DFT results

| Crystal | Case | Functional | Remark | kB T² d ln k/dT for the reaction from the adsorbed state at 250 °C [eV] | log10 of the rate constant from the adsorbed state in s⁻¹ at 250 °C | log10 of the reactive sticking probability at 250 °C |
|---|---|---|---|---|---|---|
| amorphous SiO2 with 4.1 OH per nm² | reaction Ru(PhEt)(Et-chd) → Ru(PhEt)* + Et-chd (Ru(PhEt)(Et-chd) = (1-ethyl-1,4-cyclohexadiene)(ethylbenzene)ruthenium) at a full inhibitor layer of bis(dimethylamino)dimethylsilane (bound by SiMe2(NMe2)2 + H* → SiC4H12N* + C2H7N; 2.1 per nm²), 1.45 nm² cell, gas at 10 Pa | transition-state theory on optB88-vdW//r2SCAN+rVV10 | not checked against measurements; from a constrained structure, not a true saddle; one patch of a glass that a learned potential made; the slab has a lower form; the true top may be higher; with estimated vibrations | 2.91 | -15.0 | -23.5 |